Computed values

Calculations on Moᵢ in 4H-SiC (4H, charge q = 0, isotropic average) with PBEsol (partly with r2SCAN force constants) + T-matrix and Boltzmann transport (remark: the same calculation in r2SCAN missed its lab check; from a small supercell, whose images affect the defect strongly; the force constants are rough) yield a threshold defect concentration (lowering the lattice thermal conductivity at 300 K by 10%) of 2.4e+18 cm⁻³ and a threshold defect concentration (lowering the lattice thermal conductivity at 300 K by 50%) of 3.5e+19 cm⁻³.